| formula | space group | method | bulk modulus [GPa] |
|---|---|---|---|
| Ca-Mg-Pt compound CaMg2Pt3 | P4/mmm | DFT (PBEsol) | 117 |
| Ce3P4 | R-3m | DFT (PBEsol) | 72 |